VMnFeZn [F-43m]
functional: WC
remark: doubtful
calculated band gap: 0.0 eV

monoclinic Hf2ZrSnS8 [C2/m]
functional: SevenNet-l3i5+D3(BJ) (machine-learned potential)
enthalpy of formation: -1.4 eV atom⁻¹

orthorhombic ordered PbS0.25Se0.5Te0.25 [Cmmm]
functional: LAK
remark: doubtful: it includes the strain energy of another functional's geometry
energy per atom referenced to the P2/m atomic arrangement: -13.93 meV atom⁻¹

orthorhombic CS2 [Pnma], at 0.5 GPa
functional: DD-RSH-CAM
calculated smallest direct gap: 5.632 eV